DFT results

- a-Hf₀.₇Ta₀.₁₂Zr₀.₁La₀.₀₈O₂.₀₂: r2SCAN+rVV10 (remark: a learned potential made the glass; this method failed its lab check; its conductivities tend to be low) Allen–Feldman thermal conductivity κAF at T = 600 K 0.972 W m⁻¹ K⁻¹